Simulation summary

At the PBEsol level, SnV$_{4}$Ge$_{5}$ (Imm2, no. 44) shows a ΔH$_{f}$ of 0.09 eV/atom. Experiment gives YN (Fm-3m) a formation enthalpy of -1.56 eV/atom (298 K). At the PBEsol level, B1 YN shows a ΔH$_{f}$ of -1.89 eV/atom. At the PBEsol level, VTiCN (R3m) shows a ΔH$_{f}$ of -1.20 eV/atom. At the PBEsol level, In$_{2}$GaAlAs$_{4}$ (P3m1, no. 156) shows a ΔH$_{f}$ of -0.25 eV/atom. At the PET-OMat-S (machine-learned potential) level, CoFe (R-3m, no. 166) shows a ΔH$_{f}$ of 0.06 eV/atom. In experiments on RuSi (phase not stated), the formation enthalpy is -67 kJ/mol, or -0.347 eV/atom (298 K). According to PET-OMAD-S (machine-learned potential), FeSi-type RuSi has a ΔH$_{f}$ of -0.71 eV/atom. According to PBEsol, SiHfCN (P4/mmm, no. 123) has a ΔH$_{f}$ of -0.34 eV/atom. According to MACE-MPA-0 (machine-learned potential), Mg$_{4}$CdTe$_{5}$ (R3m, no. 160) has a ΔH$_{f}$ of -0.82 eV/atom. According to PET-OMat-S (machine-learned potential), TiTaHfAl$_{9}$ (Fmm2, no. 42) has a ΔH$_{f}$ of -0.36 eV/atom. At the PBE level, TiCrO4 (Pmn21) (remark: doubtful: it includes the strain energy of another functional's geometry) shows a ΔH$_{f}$ of -2.42 eV/atom. According to PBE, CaPbHf2O6 (P4/mmm) (remark: doubtful) has a ΔH$_{f}$ of -2.91 eV/atom. At the PBE+U level, K2EuSb5 (Cmc21) shows a ΔH$_{f}$ of -0.42 eV/atom. At the revPBE level, SrZnRuO$_{4}$ (I4mm, no. 107) shows a ΔH$_{f}$ of -1.37 eV/atom. At the PBE level, LaTaP$_{2}$Br$_{2}$ (R-3m, no. 166) shows a ΔH$_{f}$ of -0.53 eV/atom. According to PBEsol, GeSiO$_{4}$ (P-3m1, no. 164) (remark: doubtful: it includes the strain energy of another functional's geometry) has a ΔH$_{f}$ of -2.07 eV/atom. According to PET-MAD-S 1.6 (machine-learned potential), Ta2Nb3CN4 (I4/mmm) has a ΔH$_{f}$ of -1.04 eV/atom. At the revPBE+D3(BJ) level, InGaSb$_{2}$ (R-3m, no. 166) (remark: doubtful: it includes the strain energy of another functional's geometry) shows a ΔH$_{f}$ of 0.01 eV/atom. In the lab, SrZrO3 (Pnma) shows a formation enthalpy of -1778.2 kJ/mol (298 K). At the MACE-MPA-0+D3(BJ) (machine-learned potential) level, SrZrO3 (Pnma) shows a ΔH$_{f}$ of -3.50 eV/atom. According to PBE, Na$_{2}$Mg$_{2}$NiGa (Fmmm, no. 69) has a ΔH$_{f}$ of 0.09 eV/atom. At the PBE+U level, AgHgFeF$_{6}$ (P-31c, no. 163) shows a ΔH$_{f}$ of -2.00 eV/atom. At the LDA level, Cu$_{2}$GaScO$_{4}$ (P-3m1, no. 164) (remark: doubtful: it includes the strain energy of another functional's geometry) shows a ΔH$_{f}$ of -2.06 eV/atom. According to r2SCAN, Ca3Ag3P2As (P-6) (remark: doubtful: it includes the strain energy of another functional's geometry) has a ΔH$_{f}$ of -0.87 eV/atom. According to PBEsol, Cd$_{3}$Se$_{2}$Te (P3m1, no. 156) has a ΔH$_{f}$ of -0.48 eV/atom. According to PBE, Ti$_{2}$PtPdSi$_{4}$ (Pm, no. 6) has a ΔH$_{f}$ of -0.50 eV/atom.